Computed values

According to r²SCAN, a neutral S monovacancy (VS) (site 4 of 6) in Cd5ZnS6 (space group Pm) (24-atom cell, from the pure elements) has a defect formation enthalpy ΔHf of 3.18 eV.
According to HSE, a neutral Ta antisite on the W site (TaW) in Ta3W (space group R-3m) (32-atom cell, W-rich) (remark: doubtful: it includes the strain energy of another functional's geometry) has a defect formation enthalpy ΔHf of 0.01 eV.
According to GGA-PBEsol, a neutral P monovacancy (VP) (site 3 of 4) in In2Ga5P4As3 (space group Cm) (28-atom cell, from the pure elements) has a defect formation enthalpy ΔHf of 3.37 eV.
At the LDA level, a neutral C monovacancy (VC) (site 3 of 4) in ordered Ge3.5Si1.5C2 (space group Cm) (42-atom cell, from the pure elements) (remark: doubtful: it includes the strain energy of another functional's geometry) shows a defect formation enthalpy ΔHf of -0.16 eV.
At the r2SCAN+SOC level, a neutral In antisite on the Te site (InTe) (site 2 of 4) in ordered In0.8Ga0.2Te0.8Se0.2 (space group Imm2) (30-atom cell, from the pure elements) (remark: doubtful: it includes the strain energy of another functional's geometry) shows a defect formation enthalpy ΔHf of 0.43 eV.
At the OFR2 level, a neutral Te antisite on the Se site (TeSe) (site 6 of 7) in ordered W0.75Mo0.25Se1.75Te0.25 (space group Pm) (24-atom cell, from the pure elements) (remark: doubtful: it includes the strain energy of another functional's geometry) shows a defect formation enthalpy ΔHf of 0.79 eV.
At the GGA-PBEsol level, a neutral In antisite on the Sc site (InSc) in Y3Sc2InN6 (space group P2/m) (24-atom cell, from the pure elements) shows a defect formation enthalpy ΔHf of 4.24 eV.
At the HSE level, a neutral W monovacancy (VW) in NbWO4 (space group I4_1md) (36-atom cell, from the pure elements) (remark: doubtful: it includes the strain energy of another functional's geometry) shows a defect formation enthalpy ΔHf of 0.64 eV.
According to r2SCAN+D3(BJ), a neutral Sn vacancy (next to 3 S and 3 Se) in TaSn2S4Se2 (space group P1) (36-atom cell, from the pure elements) has a defect formation enthalpy ΔHf of 2.54 eV.
At the HSE level, a neutral As monovacancy (VAs) (next to 1 B) in Al3B2As5 (space group Cm) (30-atom cell, from the pure elements) (remark: doubtful: it includes the strain energy of another functional's geometry) shows a defect formation enthalpy ΔHf of 3.73 eV.
According to MACE-MPA-0 (machine-learned potential), a neutral native Sb interstitial (Sb_i) in YSb4Te7 (space group P-3m1) (36-atom cell, from the pure elements) (remark: doubtful: it includes the strain energy of another functional's geometry) has a defect formation enthalpy ΔHf of 1.81 eV.
According to r²SCAN, a neutral Ni monovacancy (VNi) in La2Ru3Ni (space group R-3m) (24-atom cell, from the pure elements) has a defect formation enthalpy ΔHf of 1.39 eV.
According to LDA, a neutral Ga monovacancy (VGa) in ordered Ga0.5Al0.5P0.75As0.25 (space group C2) (32-atom cell, from the pure elements) (remark: doubtful: it includes the strain energy of another functional's geometry) has a defect formation enthalpy ΔHf of 4.31 eV.
According to GGA-PBEsol, a neutral Ge monovacancy (VGe) (site 7 of 11) in ordered Sn0.0625Ge0.6875Si0.25 (space group P1) (32-atom cell, from the pure elements) has a defect formation enthalpy ΔHf of 2.43 eV.
According to GGA-PBEsol, a neutral P interstitial in In3AlPSb3 (space group Pmm2) (32-atom cell, from the pure elements) (remark: doubtful) has a defect formation enthalpy ΔHf of 1.62 eV.
At the BLYP level, a neutral Sn-on-Na antisite in Na2SnF6 (space group P-31m) (27-atom cell, from the pure elements) (remark: doubtful: it includes the strain energy of another functional's geometry) shows a defect formation enthalpy ΔHf of 4.41 eV.